DFT results

GGA-PBE run on cubic VCo₂Ge (space group Fm3̄m, no. 225), keeping the VCo₂Si lattice finished: average nearest-neighbor distance ⟨dNN⟩ = 2.461 Å, average Ge-site bond length (8 nearest neighbors) = 2.461 Å
GGA-PBEsol run on rhombohedral Lu₄IrAuAg₂ (space group R3̄m, no. 166), -2.4% uniaxial deformation along [0001] finished: a-axis lattice constant = 4.895 Å, c-axis lattice parameter = 23.19 Å, density = 13.51 g/cc, average nearest-neighbor distance ⟨dNN⟩ = 2.855 Å, d_min(Ag–first shell) = 2.872 Å, maximum first-shell Ag–neighbour separation r_max = 3.453 Å
GGA-PBEsol run on PbSnO₂, two-dimensional (2D) nanosheet, -0.75% uniaxial strain along the shortest lattice vector finished: calculated lowest direct band-gap energy E_dir = 2.655 eV
GGA-PBEsol run on tetragonal WTiGe₂Si₂ (space group P4mm, no. 99) finished: heat of formation = -0.33 eV per atom
WC run on rhombohedral In₂GaAlO₆ (space group R3, no. 146), (0001)-plane biaxial strain: +1.6%, cell clamped out of plane (remark: doubtful) finished: direction-averaged hole mass mh (harmonic mean) = 2.167 mₑ
PBE+U run on rhombohedral MgMn₇O₁₂ (space group R3̄, no. 148) finished: net spin moment = 1.35 μB per atom
PET-OMat-S (machine-learned potential) run on GeSi2C3 (space group I-4m2) finished: heat of formation = -0.05 eV per atom
PBE+U run on orthorhombic K₂MnNiO₃ (space group P2₁2₁2₁, no. 19) finished: mean atomic volume = 16.2 Å³/atom
optB88-vdW run on NbMoN2Cl2 (space group P-6m2) (remark: doubtful: it includes the strain energy of another functional's geometry) finished: heat of formation = -0.31 eV per atom
PET-MAD-S 1.6+D3(BJ) (machine-learned potential) run on trigonal GaAlP₂ (space group P3m1, no. 156) (remark: without LO-TO splitting) finished: maximum zone-center phonon frequency (no LO-TO splitting) = 442 cm⁻¹
rSCAN run on Heusler TiFe₂Sn (space group Fm3̄m, no. 225), (001)-plane biaxial strain: -2.4%, cell clamped out of plane finished: calculated Eg = 0.28 eV
r2SCAN+rVV10 run on Au (space group Fm-3m) finished: bulk modulus K = 164 GPa [lab value: bulk modulus = 173.2 GPa (fcc, 293 K)]
GGA-PBE run on BiSbSeTe2, sheet finished: frequency of the lowest Γ-point optical mode (negative values denote imaginary frequencies) = 38.08 cm⁻¹
LDA run on trigonal Co₂NiSi₆ (space group P3̄m1, no. 164), P = 2 GPa finished: average DOS within approximately ±0.2 eV of the Fermi level = 0.217 states/eV per atom
r²SCAN run on monoclinic GeSnO₄ (space group P2₁, no. 4) finished: electron band mass = 0.45 mₑ
optB88-vdW run on hexagonal W₄MoN₅ (space group P6̄m2, no. 187), -0.5% uniaxial deformation along [0001] finished: average DOS within approximately ±0.2 eV of the Fermi level = 0.548 states/eV per atom
GGA-PBE run on orthorhombic ZrHf₃O₈ (space group C222, no. 21), (010) plane strained biaxially by +1% finished: calculated lowest direct band-gap energy E_dir = 4.204 eV
LDA (VWN) run on rhombohedral Ga₂SeS (space group R3m, no. 160), sheared by +3.38% between the [11̄00] and [0001] axes finished: electron band mass = 0.13 mₑ
rigid-ion Morse (force field) run on Sc2GeSiO7 (space group Cm), +1.6% biaxial strain in the (001) plane finished: mean atomic volume = 12.3 Å³/atom
PBE+D3 run on rhombohedral CdCl₂ (space group R3̄m, no. 166), (0001)-plane biaxial strain: +2%, cell clamped out of plane finished: energy relative to the unstrained structure = 4.871 meV atom⁻¹, mean in-plane normal stress in the tension-positive convention = 1.475 GPa
LDA run on AuCu3Sn4 (space group P-3m1), +1.2% shear strain between [11-20] and [1-100] finished: average DOS within approximately ±0.2 eV of the Fermi level = 0.353 states/eV per atom
rSCAN run on tetragonal SnO₂ (space group I4̄, no. 82) (remark: doubtful: it includes the strain energy of another functional's geometry) finished: heat of formation = -1.43 eV per atom [lab value: SnO2 (cassiterite, P42/mnm): formation enthalpy = -581 kJ/mol (298 K)]
HSE06@PBE run on trigonal In₂AlP₂As (space group P3m1, no. 156) finished: calculated lowest direct band-gap energy E_dir = 1.505 eV
GGA-PBEsol run on orthorhombic W₂MoSi₆ (space group C222, no. 21), (001)-plane biaxial strain: +1%, cell clamped out of plane (remark: without LO-TO splitting) finished: maximum zone-center phonon frequency (no LO-TO splitting) = 414 cm⁻¹
SevenNet-l3i5 (machine-learned potential) run on monoclinic Ta₂As₃ (space group C2/m, no. 12) (remark: without LO-TO splitting) finished: maximum zone-center phonon frequency (no LO-TO splitting) = 266 cm⁻¹
PET-MAD-S 1.6 (machine-learned potential) run on rhombohedral AlWN₂ (space group R3̄m, no. 166) finished: frequency of the lowest Γ-point optical mode (negative values denote imaginary frequencies) = 222.6 cm⁻¹
PET-OMAD-S+D3(BJ) (machine-learned potential) run on monoclinic InSe (space group C2/m), +1.5% biaxial strain in the (010) plane finished: mean atomic volume = 24.2 Å³/atom
GGA-PBEsol run on trigonal Hf₂TiO₆ (space group P3̄m1, no. 164) finished: direction-averaged hole mass mh (harmonic mean) = 0.699 mₑ
GW (G0W0@PBE) run on cubic BeO (space group Fm3̄m, no. 225) finished: calculated lowest direct band-gap energy E_dir = 10.90 eV [lab value: BeO (P63mc): band gap = 10.59 eV (ground-state structure, not zinc-blende)]
GFN1-xTB (tight binding) run on monoclinic GeSi₂N₄ (space group Cc, no. 9), (001) plane strained biaxially by +2% finished: calculated lowest direct band-gap energy E_dir = 3.216 eV
GGA-PBE run on rhombohedral GeSi₉ (space group R3m, no. 160), +1% uniaxial deformation along [11̄00] finished: c-axis lattice parameter = 47.49 Å, density = 2.592 g/cc, average nearest-neighbor distance ⟨dNN⟩ = 2.372 Å, d_min(Ge–first shell) = 2.397 Å, maximum first-shell Ge–neighbour separation r_max = 2.424 Å, average transverse strain = -0.195 %
rev-vdW-DF2 run on tetragonal SnGeS₂ (space group P4mm, no. 99) finished: density = 4.570 g/cc, average nearest-neighbor distance ⟨dNN⟩ = 2.615 Å, a-axis lattice constant = 4.750 Å, c-axis lattice parameter = 4.114 Å, average S-site bond length (4 nearest neighbors) = 2.653 Å